Simulation summary

Calculations on a Br atom (bonded to 2 Ir of the surface; one of 2 alike) of reacted SiBr4 (split into Br2Si (on Ir) and 2 × Br (on Ir)) on clean Ir(111) (at a coverage of 0.98/nm²) with r2SCAN on r2SCAN+rVV10 geometries (remark: other products may be lower) yield a Br Bader charge (ground state) of -0.25 e, a Bader charge on Br in the core-hole state, including the charge of the hole of 0.09 e, a Bader electrons gained by the adsorbate upon core-hole creation (overestimates the charge transfer) of 0.75 and a difference between the highest and lowest initial-state Br 3d5/2 shifts of like atoms of 0.05 eV.
With ωB97M-V/SMD//B3LYP-D4 with no outer waters, we obtain for the aqueous conversion of [SnCl(OH)(H2O)2] (seesaw, singlet) to [SnCl(OH)] (bent, singlet) (balanced by liquid water) (remark: not checked against measurements) a standard Gibbs energy change (ΔG°, 25 °C) of 11.1 kJ mol⁻¹.
With PBEsol on HSE06 geometries, we obtain for the F-F pair (F<sub>O</sub>–F<sub>O</sub>) in monoclinic hafnium oxide (charge -1, spin 1/2, on the O site with 3 Hf at a mean 2.08 Å and the O site with 3 Hf at a mean 2.08 Å, about C1 symmetry, nucleus: O with 4 Hf at 2.13 to 2.19 Å, 2.18 Å from the atom with the most spin) a ¹⁷O isotropic hyperfine coupling constant of -3.14 MHz, a ¹⁷O dipolar hyperfine coupling T (A∥ = a<sub>iso</sub> + 2T) of -5.60 MHz and a site spin magnetisation (Voronoi-cell integration) of 0.079 electrons.
Calculations on HfCl4 adsorbed on a full inhibitor layer of butyltrihydroxysilane (bound by Si(nBu)(OH)3 + H* → SiC4H11O2* + H2O; 2.8 per nm²), less one molecule per cell, on amorphous SiO<sub>2</sub> with 4.1 OH per 100 Å² of surface (lateral cell area: 1.45 nm²) with transition-state theory on r2SCAN+rVV10 (remark: not checked against measurements; one patch of a glass that a learned potential made; the slab has a lower form; with estimated vibrations) yield an Arrhenius desorption activation energy of the intact molecule at 250 °C of 1.70 eV, a log₁₀ of the Arrhenius prefactor for desorption of the intact molecule, in s⁻¹, at 250 °C of 18.4, a log10 of the molecular desorption rate constant in s⁻¹ at 150 °C of -1.9, a log10 of the molecular desorption rate constant in s⁻¹ at 250 °C of 2.0 and a log10 of the molecular desorption rate constant in s⁻¹ at 350 °C of 4.7.
Calculations on polar orthorhombic (Pca21) ZrO<sub>2</sub> with Sn on 18.8% of the cation sites (fully relaxed, single Zr<sub>26</sub>Sn<sub>6</sub>O<sub>64</sub> SQS) with hybrid DFT (HSE06) (remark: not checked against measurements; uncertain, as one strain is very soft) yield a B<sub>H</sub> of 114 GPa and a modulus of rigidity (Hill average) of 80 GPa.
With rev-vdW-DF2, we obtain for CH<sub>3</sub>CCHC on Ni/Si-terminated NiSi(111) a net QTAIM charge on the adsorbate of -2.15 e, a ΔWF on adsorption, 1.16 nm² per adsorbate of -0.33 eV and a highest harmonic vibrational frequency of the adsorbate of 2998 1/cm.
Calculations on gaseous As(CF3)2 (name: bis(trifluoromethyl)arsenic) with ωB97M-V without VV10//ωB97X-D3(BJ) (remark: not checked against measurements) yield an α<sub>iso</sub> (static, electronic) of 9.06 Å³.
Calculations on an O atom (bonded to 1 Ga and 2 Zn; 3.77 Å from the defect) at interstitial H (charge -1; as a hydroxyl; nearest metals Zn at 2.4 Å, Zn at 2.4 Å, Zn at 2.6 Å, Zn at 2.6 Å and Zn at 2.7 Å) in amorphous oxide of Ga and Zn in the atomic ratio 1:5 with DFT (r2SCAN) (remark: such values missed their lab check; a learned potential made the glass; metals trap two of the electrons, and in HSE06 such forms are almost never as stable as charge +1; includes a lasting rearrangement of the glass) yield a C_Q(¹⁷O) of 4.66 MHz and a quadrupole asymmetry parameter η of 0.54.
Calculations on an H atom (of a hydroxyl; nearest O at 0.983 and 1.98 Å; its O has In at 2.19 Å (which has 6 O), In at 2.19 Å (6 O), In at 2.42 Å (3 O)) at interstitial H (charge -1; as a hydroxyl; nearest metals In at 2.6 Å, In at 2.7 Å, Ga at 2.8 Å, In at 2.8 Å and In at 3.0 Å) in amorphous phase of InGaZnO<sub>4</sub> (270 K/ps quench) with HSE06 on r2SCAN geometries (remark: such values missed their lab check, which had only other elements; a learned potential made the glass; metals trap two of the electrons, and in HSE06 such forms are almost never as stable as charge +1; includes a lasting rearrangement of the glass) yield a ²H quadrupole coupling constant C_Q of 0.245 MHz and a quadrupole asymmetry parameter η of 0.04.
With ωB97M(2) with measured sublimation enthalpies, we obtain for the reaction Rh(CH2CHCHCH2)Cp(g) + 5/11 (CH3)3CNH2(g) → Rh(s) + 57/22 CH2CHCHCH2(g) + 5/11 HCN(g) (remark: the same calculation in ωB97M-V missed its lab check) a ΔH_298K for the reaction of 2.00 eV.
Calculations on the gas-phase reaction Si(CH3)2(N(CH3)2)2 + cyclo[NHSiH2NHSiH2] → Si(CH3)2(N(CH3)2)(NHSiH2NHSiH2N(CH3)2) (second reactant: a molecular model of a silazane ring of two Si; surface modeled: silicon nitride) with transition-state theory with Eckart tunneling on ωB97M-V//ωB97X-D3(BJ) (remark: not checked against measurements; a structure keeps a stray imaginary mode) yield a common logarithm of the high-pressure limiting rate coefficient in cm³ molecule⁻¹ s⁻¹ at 100 °C of -23.7, a common logarithm of the high-pressure limiting rate coefficient in cm³ molecule⁻¹ s⁻¹ at 200 °C of -22.3, a common logarithm of the high-pressure limiting rate coefficient in cm³ molecule⁻¹ s⁻¹ at 300 °C of -21.3 and a common logarithm of the high-pressure limiting rate coefficient in cm³ molecule⁻¹ s⁻¹ at 400 °C of -20.6.
With DFT (r2SCAN), we obtain for F on O's site next to F on O's site in cubic Y2O3 [Ia-3] (in its lowest form at each charge) (remark: the pair may not be bound; not checked against measurements) a lowest principal value of the elastic dipole tensor for q = +2, E<sub>F</sub> = E<sub>VBM</sub> (positive = expansive) of 1.4 eV, an intermediate principal value of the elastic dipole tensor (positive = expansive) for charge state +2, Fermi level at the VBM of 3.0 eV and a most positive principal value of the elastic dipole tensor for charge state +2, Fermi level pinned at the VBM (positive for an expansive defect) of 3.3 eV.
Calculations on an In atom (bonded to 5 O; 3.70 Å from the defect) at interstitial H (charge +1; as a hydroxyl; nearest metals Ga at 2.4 Å, Ga at 2.5 Å, Ga at 2.8 Å, Ga at 2.8 Å and In at 3.2 Å) in a-InGaZnO (In:Ga:Zn = 2:3:1) with DFT (r2SCAN) (remark: not checked against measurements; a learned potential made the glass; without the cell's charged background, about 0.2 eV higher per unit of positive charge; with the core hole its sign may differ) yield an initial-state In 1s core-level shift (CLS) from the mean In binding energy in the defect-free film of 0.28 eV and a change in the atom's initial-state In 1s binding energy on introducing the defect of 0.11 eV.
Calculations on N at an interstitial site in HZO [No. 7] (polar orthorhombic phase, Hf and Zr in alternate (001) planes, charge 0, spin 1/2, about C1 symmetry, nucleus: Zr with 7 O at 2.02 to 2.25 Å and 1 N at 2.89 Å, 2.89 Å from the atom with the most spin) with PBEsol on HSE06 geometries (remark: the isotropic part is numerically unsure by about 3 MHz; the isotropic part lacks core polarization) yield an isotropic component of the ⁹¹Zr hyperfine tensor of -6.79 MHz.
With optB88-vdW on rev-vdW-DF2 geometries, we obtain for an ordered monolayer of the amine C18H39N (R-NH2 → RNH2*, R = octadecyl) on bare W(110) (remark: not checked against measurements; a small difference, which magnifies errors) an energy change per molecule added on taking the packing density from 3.54 to 4.04 per nm² (negative if energy is released) of -2.7 eV and an energy change per molecule added on taking the packing density from 4.04 to 4.72 per nm² (negative if energy is released) of -2.9 eV.
Calculations on interstitial F in BN [F-43m] (in the lowest form on its migration path) with DFT-PBEsol (remark: depends on the cell's size; not checked against measurements) yield an elastic dipole P at charge -1, Fermi level at the valence band maximum, with P<sub>ij</sub> = P δ<sub>ij</sub> (positive for expansion of the host) of 28.3 eV.